DFT results

crystal; symmetry; method; result
BaAg2SiTe3Se; P1; r2SCAN+rVV10; "zz component of the Se electric-field-gradient tensor in its principal axis system 24.4 ×10²¹ V/m²; (Vxx − Vyy)/Vzz at the Se site 0.69"
Na2LiSb; P6_3/mmc; r2SCAN+rVV10; volume per atom 25 Å³ per atom
Hf3Rh2Ir; P-3m1; r2SCAN; "absorption cross section per unit volume of a small sphere in water from 400 to 700 nm 21 μm²/μm³; absorption cross section per unit volume of a small sphere in water from 700 to 1350 nm 5.4 μm²/μm³"
NiZr2Te4; Cm; r2SCAN+rVV10; (ρλ)_max (worst transport axis) 147 ×10⁻¹⁶ Ω m²